- 1T'-TaTe₂ in C2/m, No. 12, neutral O at an interstitial site (Oᵢ), 27-atom cell, Te-rich: MACE-MPA-0 (machine-learned potential) (remark: doubtful: it includes the strain energy of another functional's geometry) formation energy -1.14 eV
- ordered Mg₀.₂₅Cd₀.₂₅Zn₀.₅Te in P4̄m2, No. 115, neutral Cd-on-Te antisite (Cd(Te)) (next to 2 Cd and 2 Zn), 32-atom cell, from the pure elements: DFT-PBE formation energy 2.94 eV
- MoSSe in P-6m2, neutral Se vacancy, 24-atom cell, from the pure elements: PET-MAD-S 1.6+D3(BJ) (machine-learned potential) formation energy 2.80 eV
- GePdPtSi in Pmn2₁, No. 31, neutral N at an interstitial site (Nᵢ), 32-atom cell, from the pure elements: DFT (LDA) (remark: doubtful: it includes the strain energy of another functional's geometry) formation energy 1.51 eV
- Zn2SSe in R3m, neutral Zn vacancy (next to 3 S and 1 Se), 28-atom cell, from the pure elements: PBE+D4 (remark: doubtful: it includes the strain energy of another functional's geometry) formation energy 3.58 eV
- ordered Cd₀.₂Zn₀.₈S in Cm, No. 8, neutral vacant S site (Va(S)) (site 1 of 5), 30-atom cell, from the pure elements: SevenNet-0+D3(BJ) (machine-learned potential) formation energy 2.36 eV
- GeHfO₄ in Cmmm, No. 65, neutral vacant Hf site (Va(Hf)), under -0.8% of biaxial strain in the (010) plane (on the ordered crystal's own axes), 24-atom cell, from the pure elements: DFT-PBEsol formation energy 15.38 eV
- BiSbSnTe₄, neutral Bi-on-Sb antisite (Bi(Sb)) in a sheet, 28-atom cell, from the pure elements: PBE+D3 (remark: doubtful: it includes the strain energy of another functional's geometry) formation energy -0.29 eV
- As₂Ga₃Sb in P3m1, No. 156, neutral vacant As site (Va(As)) (site 2 of 2), 24-atom cell, from the pure elements: DFT-PBE formation energy 2.47 eV
- Pt₃Ni₅Si₈ (platinum nickel silicide) in Pm, No. 6, neutral vacant Ni site (Va(Ni)) (site 4 of 5), 32-atom cell, from the pure elements: MACE-MPA-0 (machine-learned potential) formation energy 1.78 eV
- ordered Sn₀.₂₅Si₁.₂₅Ge₀.₅C in P3m1, No. 156, neutral vacant Si site (Va(Si)) (site 3 of 5), 36-atom cell, from the pure elements: DFT-PBE formation energy -1.76 eV
- β-N₄Si₃, neutral interstitial N (Nᵢ), 28-atom cell, Si-rich: AM05 (remark: doubtful: it includes the strain energy of another functional's geometry) formation energy 7.17 eV
- NbWSSe3 in P3m1, neutral Se vacancy (site 1 of 3), 24-atom cell, from the pure elements: PET-MAD-S 1.6 (machine-learned potential) (remark: doubtful: it includes the strain energy of another functional's geometry) formation energy 2.41 eV
- HfB2 in P-3m1, neutral N interstitial, 54-atom cell, B-rich: DFT (LDA) (remark: doubtful: it includes the strain energy of another functional's geometry) formation energy 2.71 eV
- O₂Si in P2₁3, No. 198, neutral vacant Si site (Va(Si)) (site 1 of 2), 24-atom cell, Si-rich: DFT (r2SCAN) formation energy 16.86 eV
- LiBC5 in Amm2, neutral B-on-C antisite (site 1 of 3), 28-atom cell, from the pure elements: WC (remark: doubtful: it includes the strain energy of another functional's geometry) formation energy 1.07 eV
- TiZnTe₄ (titanium zinc telluride) in P2/m, No. 10, neutral vacant Zn site (Va(Zn)), 24-atom cell, from the pure elements: PET-OMAD-S (machine-learned potential) formation energy 0.90 eV
- MnCr₂S₄ (manganese chromium sulfide) in Fd3̄m, No. 227, neutral Cr-on-Mn antisite (Cr(Mn)), 28-atom cell, from the pure elements: DFT-PBE (remark: doubtful: it includes the strain energy of another functional's geometry) formation energy 0.78 eV
- diamond cubic Si in Fd-3m, neutral Li interstitial, 54-atom cell, from the pure elements: MACE-MPA-0 (machine-learned potential) formation energy 0.30 eV
- 2H-CuInO₂, neutral vacant Cu site (Va(Cu)), 32-atom cell, from the pure elements: DFT-PBEsol formation energy 1.27 eV
- AlScInN3 in P3m1, neutral N vacancy (next to 3 In and 3 Sc), 24-atom cell, from the pure elements: PET-OMat-S (machine-learned potential) formation energy 2.37 eV
- Na-Sc-Hg-Cd compound NaScHgCd in P4mm, No. 99, neutral Sc-on-Cd antisite (Sc(Cd)), 32-atom cell, from the pure elements: DFT-PBEsol formation energy 0.78 eV
- Ti-Cu compound TiCu in P6̄m2, No. 187, neutral Ti-on-Cu antisite (Ti(Cu)), 36-atom cell, Cu-rich: optB88-vdW (remark: doubtful: it includes the strain energy of another functional's geometry) formation energy -0.67 eV
- NbAs₂ (niobium arsenide) in C2/m, No. 12, neutral As-on-Nb antisite (As(Nb)), 36-atom cell, As-rich: DFT-PBEsol (remark: doubtful: it includes the strain energy of another functional's geometry) formation energy 2.00 eV